NiPd3Cu2Sn2 in Pmmm by optB86b-vdW (remark: doubtful: it includes the strain energy of another functional's geometry) -> excess enthalpy over a mechanical mixture of Pmmm Pd2CuSn and Pmmm Ni2CuSn 8.881 meV per atom
Ni5Pd3Cu4Sn4 intermetallic in Pmmm by DFT-LDA (remark: doubtful: it includes the strain energy of another functional's geometry) -> excess enthalpy over a mechanical mixture of Pmmm Pd2CuSn and Pmmm Ni2CuSn 27.24 meV per atom